{"compound": "Mg2NbPd3", "space_group": "P4/mmm", "system": "(110) surface, 10.3 Å film", "method": "PBEsol", "remark": "doubtful", "average DOS within approximately ±0.2 eV of the Fermi level [states/eV per atom]": 0.500}
{"compound": "tetragonal Hf₃TiPt₁₈In₂", "space_group": "I4mm", "method": "PBEsol", "calculated bandgap [eV]": 0.00}
{"compound": "orthorhombic SrCaGeS₄", "space_group": "Fdd2", "method": "PBEsol", "calculated bandgap [eV]": 2.02}
{"compound": "YScInAl", "space_group": "F-43m", "method": "HSE06", "calculated bandgap [eV]": 0.00}
{"compound": "tetragonal Y₄AuAl₃", "space_group": "P4/mmm", "system": "neutral yttrium self-interstitial (Yᵢ), supercell size: 32 atoms, reference: pure elements", "method": "PET-MAD-S 1.6 (machine-learned potential)", "defect formation enthalpy ΔH_f [eV]": 3.16}
{"compound": "trigonal BaMgAu₂Al₂", "space_group": "P3̄m1", "system": "substitutional potassium impurity at the barium site (K_Ba), site fraction 1/9", "method": "r2SCAN+SOC", "ΔE_sub [eV]": 1.31}
{"compound": "tetragonal Zn₂Ga", "space_group": "I4/mmm", "system": "neutral nitrogen in an interstitial position (Nᵢ), 27-atom supercell, Ga-rich conditions", "method": "LDA", "remark": "doubtful: it includes the strain energy of another functional's geometry", "defect formation enthalpy ΔH_f [eV]": 1.21}
{"compound": "CaHgBr2", "space_group": "R-3m", "system": "(11-20) surface, 4.1 Å film", "method": "r²SCAN", "surface energy σ [J m⁻²]": 0.18}